{"formula": "underdense amorphous InGaZnO4 of density 4.75 g/cm³", "case": "O atom (bonded to 1 In, 1 Ga and 1 Zn; to 2 In, 1 Ga and 1 Zn without the defect; 2.35 Å from the defect) at an O vacancy holding one H (charge +1; as H on metal; the missing O was bonded to 1 In, 1 Ga and 2 Zn; nearest metals Zn at 1.7 Å, Zn at 1.9 Å, Ga at 2.2 Å, In at 2.5 Å and Zn at 3.1 Å)", "xc": "LAK on r2SCAN geometries", "remark": "such values missed their lab check; a learned potential made the glass", "¹⁷O C_Q [MHz]": 4.49}